Simulation summary

| compound | space group | method | R(450 nm) [%] | R(550 nm) [%] | R(633 nm) [%] | R(650 nm) [%] |
|---|---|---|---|---|---|---|
| Y₈As₃PSe₄ | R-3m, no. 166 | r2SCAN | 25 | 19 | 8 | 7 |
| Mg₆Cu₆Zn | P6/mmm, no. 191 | r2SCAN | 80 | 81 | 81 | 81 |
| In₅Bi₂Te | Cm, no. 8 | r²SCAN+rVV10 | 72 | 73 | 71 | 71 |
| PdPtAuBi | F-43m, no. 216 | r2SCAN | 60 | 58 | 57 | 56 |
| YSc₈ | I4/mmm, no. 139 | r2SCAN | 42 | 43 | 48 | 50 |
| CaPt₂Si₃ | C2/m, no. 12 | r2SCAN | 49 | 53 | 56 | 56 |
| TiZnInGa | Pmmm, no. 47 | r2SCAN | 50 | 55 | 54 | 54 |
| Ca₂Pt₃Sb | R-3m, no. 166 | r2SCAN | 58 | 61 | 65 | 65 |
| CaPdAu₄ | F-43m, no. 216 | r2SCAN | 57 | 54 | 66 | 67 |
| TaTc | Pm-3m, no. 221 | r2SCAN | 57 | 64 | 59 | 59 |
| MgZr₂Sn | I4/mmm, no. 139 | r2SCAN | 46 | 48 | 48 | 48 |
| Sc₃P₂S | P-3m1, no. 164 | r2SCAN | 35 | 31 | 30 | 29 |
| VW₄Si₁₀ | I4/mmm, no. 139 | r2SCAN | 49 | 46 | 44 | 44 |
| BaIrZnAl₂ | P4/mmm, no. 123 | r2SCAN | 46 | 44 | 41 | 40 |
| Ag₂F₅ | C2/c, no. 15 | r2SCAN | 26 | 29 | 34 | 35 |
| LaYIn | I4mm | r2SCAN | 57 | 56 | 55 | 55 |